Calculated properties

reaction Ni(acac)2(g) + CH3OH(g) → Ni(s) + 2 Hacac(g) + HCHO(g), Hacac: acetylacetone (enol), acac: acetylacetonate by RPBE//rev-vdW-DF2 (remark: this method missed its lab check, putting depositions too far uphill) -> ΔE_elec of reaction 0.46 eV, reaction Gibbs energy at 200 °C with all gaseous species at partial pressures of 1 bar -0.56 eV, reaction Gibbs energy at 300 °C with all gaseous species at partial pressures of 1 bar -0.74 eV, reaction Gibbs energy at 400 °C with all gaseous species at partial pressures of 1 bar -0.91 eV
reaction Cu(P(CH3)3)Cp(g) + 1/3 NH3(g) → Cu(s) + CpH(g) + P(CH3)3(g) + 1/6 N2(g) by optB88-vdW//rev-vdW-DF2 (remark: this method missed its lab check, putting depositions too far uphill) -> ΔE_elec of reaction -0.12 eV, reaction Gibbs energy at 200 °C with all gaseous species at partial pressures of 1 bar -0.71 eV, reaction Gibbs energy at 300 °C with all gaseous species at partial pressures of 1 bar -0.81 eV, reaction Gibbs energy at 400 °C with all gaseous species at partial pressures of 1 bar -0.91 eV
reaction MoI₄(g) + 12 SiH₂Cl₂(g) → MoSi₂(s) + 8 SiHCl₃(g) + 2 SiI₂(g) + 8 H₂(g), per MoI₄ consumed by RPBE//rev-vdW-DF2 (remark: this method missed its lab check, putting depositions too far uphill) -> ΔE_elec of reaction -0.36 eV, reaction Gibbs energy at 200 °C with all gaseous species at partial pressures of 1 bar -2.90 eV, reaction Gibbs energy at 300 °C with all gaseous species at partial pressures of 1 bar -3.35 eV, reaction Gibbs energy at 400 °C with all gaseous species at partial pressures of 1 bar -3.82 eV